Calculated properties

According to r2SCAN+rVV10, vacancy-compensated ZrO$_{2}$:Sr (space group Pca21, 6.25 at.% Sr on a cation basis, 3.12% of O sites empty, dopants filling neighboring cation planes ⊥ c in turn) (stress-free, Zr30Sr2O62 cell, uniform polarization reversal with oxygen crossing the cation planes, through Pbcm) has a transition-state volume per cation of 33.72 Å³ and a calculated energy gap (at the transition state) of 3.72 eV.
According to r2SCAN+rVV10, tetragonal (P42/nmc) ZrO2 with Ga on 6.25% of the cation sites and compensating vacancies on 1.56% of the O sites (clamped to the polar phase's (111) plane at 0% biaxial strain, in its own lowest orientation, one quasi-random Zr30Ga2O63 cell) has a volume per cation of 33.51 Å³ and an average biaxial film stress σ$_{f}$ (compressive negative) of 1.1 GPa.
At the r2SCAN+rVV10 level, monoclinic (P21/c) ZrO2 with La on 6.25% of the cation sites and compensating vacancies on 1.56% of the O sites (clamped to the polar phase's (001) plane at 0% biaxial strain, in its own lowest orientation, one quasi-random Zr30La2O63 cell) shows a volume per cation of 35.31 Å³ and an average biaxial film stress σ$_{f}$ (compressive negative) of -0.8 GPa.
At the r2SCAN+rVV10 level, antipolar orthorhombic (Pbca) Hf0.5Zr0.5O2 with Sc on 6.25% of the cation sites and compensating vacancies on 1.56% of the O sites (clamped to the polar phase's (111) plane at -1% biaxial strain, in its own lowest orientation, one quasi-random Hf15Zr15Sc2O63 cell) shows a volume per cation of 32.98 Å³ and an average biaxial film stress σ$_{f}$ (compressive negative) of -3.4 GPa.
According to r2SCAN+rVV10, Gd-substituted wurtzite Al$_{0.75}$Sc$_{0.25}$N (16.7% cation-site substitution) (stress-free, one quasi-random Al28Sc12Gd8N48 cell, lowest unconstrained path found for polarization reversal in 48 formula units) (remark: 4f levels left out) has a transition-state volume per cation of 25.08 Å³, a c/a (TS) of 1.500 and a calculated energy gap (at the transition state) of 2.89 eV.
According to r2SCAN+rVV10, wurtzite AlN co-doped with Zn (8.33% of cation sites) and Si (8.33% of cation sites) ((0001) film at -1% biaxial strain, one quasi-random Al40Zn4Si4N48 cell) has a volume per cation of 20.47 Å³, an axial ratio c/a of 1.634, a mean u parameter of 0.3779 and an average biaxial film stress σ$_{f}$ (compressive negative) of -5.0 GPa.
At the r2SCAN+rVV10 level, polar orthorhombic (Pca21) Hf$_{0.5}$Zr$_{0.5}$O$_{2}$ with Ni on 9.38% of the cation sites and compensating vacancies on 4.69% of the O sites (stress-free, one quasi-random Zr15Hf14Ni3O61 cell, lowest unconstrained path found for polarization reversal in 32 formula units) shows a transition-state volume per cation of 33.28 Å³ and a calculated energy gap (at the transition state) of 2.20 eV.
According to r2SCAN+rVV10, Ga/Nb co-doped tetragonal ZrO$_{2}$ (P42/nmc) with 12.5% Ga and 12.5% Nb on the cation sites (stress-free, one quasi-random Zr24Ga4Nb4O64 cell) (remark: the tetragonal cell is distorted, and is tetragonal only on average) has a volume per cation of 33.35 Å³.